{"formula": "clean (100)-oriented TiC surface", "case": "reaction HfCp(NMe2)3 → Hf(NMe2)3* + C5H5* (HfCp(NMe2)3 = (cyclopentadienyl)tris(dimethylamido)hafnium), 1.21 nm² cell", "xc": "RPBE//r2SCAN+rVV10", "remark": "r2SCAN+rVV10 missed its lab check on barriers; a higher saddle may lie on the way; a structure isn't fully relaxed; the saddle covers only part of the step", "energy barrier with respect to the adsorbed state [eV]": 0.67, "apparent activation energy relative to the separated reactants [eV]": 2.45}
{"formula": "amorphous HfO₂ surface bearing 6.7 OH groups per nm²", "case": "reaction O-H* + GaMe3 → O-GaMe2* + CH4 (GaMe3 = trimethylgallium) at a full inhibitor layer of butanethiol (bound by BuSH + OH* → C4H9S* + H2O; 3.3 per nm²), less one molecule per cell,, 1.19 nm² cell, gas at 10 Pa", "xc": "transition-state theory on r2SCAN+rVV10", "remark": "not checked against measurements; one patch of a glass that a learned potential made; with estimated vibrations", "Arrhenius activation energy of the reaction from the adsorbed state at 250 °C [eV]": 0.87, "log10 of the pre-exponential factor for the reaction from the adsorbed state in s⁻¹ at 250 °C": 13.2, "log10 of the rate constant from the adsorbed state in s⁻¹ at 250 °C": 4.8, "common logarithm of the rate coefficient for the reverse process (per second) at 250 °C": 2.7, "Ea,des of the gaseous product at 250 °C (Arrhenius) [eV]": 0.04, "log10 of the pre-exponential factor for product desorption in s⁻¹ at 250 °C": 12.6}
{"formula": "clean tungsten (110) surface", "case": "reaction [C3H5O]* + HfCl4 → Cl* + [C3H5O]HfCl3 at a full inhibitor layer of acetone (bound by acetone → C3H5O* + ½ H2; 4.7 per nm²), 1.48 nm² cell, gas at 10 Pa", "xc": "transition-state theory on optB88-vdW//r2SCAN+rVV10", "remark": "not checked against measurements; from a constrained structure, not a true saddle; the top may be a constrained point on the way into the layer; with estimated vibrations", "Arrhenius activation energy of the reaction from the adsorbed state at 250 °C [eV]": 0.11, "log10 of the rate constant from the adsorbed state in s⁻¹ at 250 °C": 10.2, "log10 of the reaction probability at 250 °C": -2.0}
{"formula": "NH₂-functionalized α-cristobalite SiO₂(101) (4.9 groups nm⁻²)", "case": "reaction N-H* + HfCp(NMe2)3 → N-Hf(NMe2)3* + CpH (HfCp(NMe2)3 = (cyclopentadienyl)tris(dimethylamido)hafnium), 1.63 nm² cell, gas at 10 Pa", "xc": "transition-state theory on optB88-vdW//r2SCAN+rVV10", "remark": "r2SCAN+rVV10 missed its lab check on sticking probabilities; a higher saddle may lie on the way; a lower path may exist; the slab has a lower form; the surface is metastable, as it has a lower form; with estimated vibrations", "log10 of the rate constant from the adsorbed state in s⁻¹ at 250 °C": -3.8}